Computed values

* amorphous InGaZnO4 of low density (5.24 g/cm³), Ga atom (neighbours O at 1.75, 1.77 and 1.79 Å; nearest metal Zn at 3.19 Å; 2.48 Å from the defect) at an O vacancy (charge +2; the missing O was bonded to 2 In and 1 Ga; nearest metals In at 2.4 Å, Ga at 2.5 Å, In at 2.6 Å, Ga at 3.2 Å and In at 3.4 Å): r²SCAN ΔSCF (remark: not checked against measurements; a learned potential made the glass; without the cell's charged background, about 0.2 eV higher per unit of positive charge) core-level Ga 2p binding-energy shift (relative to its element's mean in the defect-free film) 1.62 eV